First-principles data

Task: estimate the PBEsol result for Rh2CrSn [I4/mmm].
Answer: room-temperature resistivity 55 μΩ-cm

Q: What does PBEsol with spin–orbit coupling give for Sc2Pt [Pnma]?
A: The room-temperature resistivity is 160 μΩ-cm.

Q: What does r2SCAN give for Ba3Al2Si2 [Immm]?
A: The room-temperature resistivity is 88 μΩ-cm.

Q: What does r2SCAN give for Li2Nd2Si3 [Cmcm]?
A: The room-temperature resistivity is 56 μΩ-cm.

Q: What does r2SCAN give for Sr4Rh [Cmce]?
A: The room-temperature resistivity is 22 μΩ-cm.

Task: estimate the PBEsol with spin–orbit coupling result for zirconium tin carbide MAX phase.
Answer: room-temperature resistivity 18 μΩ-cm

Experimentally, Ir (cubic, Fm-3m) has a resistivity of 4.7 μΩ cm (273 K).
Task: estimate the r2SCAN result for Ir [P63/mmc].
Answer: room-temperature resistivity 8 μΩ-cm

Task: estimate the r2SCAN result for SrSn [Cmcm].
Answer: room-temperature resistivity 46 μΩ-cm

Q: What does PBEsol with spin–orbit coupling give for Hf2Pd [I4/mmm]?
A: The room-temperature resistivity is 16 μΩ-cm.

Task: estimate the r2SCAN result for BaSrCuGeSi2 [Fmmm].
Answer: room-temperature resistivity 66 μΩ-cm

Task: estimate the r2SCAN result for HfZr2N3 [P-3m1].
Answer: room-temperature resistivity 17 μΩ-cm

Q: What does r2SCAN give for RhPd4Zn5 [P4/mmm]?
A: The room-temperature resistivity is 6 μΩ-cm.